ordered In0.6Al0.1Ga0.3P0.4As0.6 (space group #6) by SCAN (remark: doubtful: it includes the strain energy of another functional's geometry) → energy of mixing from In3Ga2P2As3 and In3Al2P2As3 in the R3m structure -2.865 meV/atom
ordered In0.6Al0.3Ga0.1P0.4As0.6 (space group #6) by LDA (remark: doubtful: it includes the strain energy of another functional's geometry) → energy of mixing from In3Ga2P2As3 and In3Al2P2As3 in the R3m structure -2.818 meV/atom